Calculated properties

- α-cristobalite SiO2(101) with 4.9 single silanols per nm², C atom (in C12H31GaN3; bonded to 3 H and C; C-C 1.53 Å; one of 5 alike) of reacted Ga(NEt2)3 (turned into C12H31GaN3 (with H from the slab, on O)), coverage 0.61 per nm²: r²SCAN on r²SCAN+rVV10 geometries (remark: other products may be lower) C Bader charge (ground state) 0.02 e, final-state Bader charge of C, including the core-hole charge -1.12 e, increase in the adsorbate's Bader electron population with the core hole (an overestimate of the charge transfer) 0.08, CLS_max − CLS_min for C 1s over like atoms (initial state) 0.63 eV